formula  space group  method  lowest ω_opt(Γ) (< 0 if imaginary) [cm⁻¹]
SrAgCrTe3  P21/m  PBEsol  30.10